{"formula": "hydroxylated (101) face of α-cristobalite SiO2 with 4.9 OH nm⁻² present as single silanols", "case": "band of the umbrella of CH3 bonded to N (4 modes per cell) at the reacting site after the step O-H* + HfCp(NMe2)3 → O-Hf(C5H5)(NMe2)2* + HNMe2, 1.6 nm² cell", "xc": "PBEsol", "remark": "not checked against measurements; the product may have lower forms", "infrared intensity (per cell, field normal to the surface) [km/mol]": 10}
{"formula": "otherwise H-terminated Si(110)", "case": "band of the Si-H stretch of SiH bonded to three Si (one mode per cell) at the reacting site after the step Si2H6(g) → Si2H5* + H* (at two bonded surface atoms (bare Si and bare Si)), 1.3 nm² cell", "xc": "PBEsol", "remark": "not checked against measurements; the product may have lower forms", "infrared intensity (per cell, field normal to the surface) [km/mol]": 3.6}
{"formula": "(0001) surface of β-Si3N4 bearing 6.0 NH2 and 6.0 NH per square nanometer", "case": "band of the Si-N stretch of NH2 bonded to Si (mixed with the motion of the slab's own bonds; one mode per cell) at the reacting site before the step N-MoF5* + N2H4 → N-MoF4(NHNH2)* + HF (earlier: MoF6 binds at N-H and loses F as HF; one surface proton had also moved), 1.5 nm² cell", "xc": "PBEsol", "remark": "not checked against measurements; less sure, as it couples to atoms that were held", "infrared intensity (per cell, field normal to the surface) [km/mol]": 12}